Calculated properties

crystal; symmetry; theory; density of states within about 0.2 eV of the Fermi energy [states/eV per atom]
TaTiBa2O6; Fm-3m, #225; TASK; 0.240